Computed values

When Bi7O4(PO4)4 (P-1, #2) is calculated with r²SCAN, the bulk modulus is 72 GPa.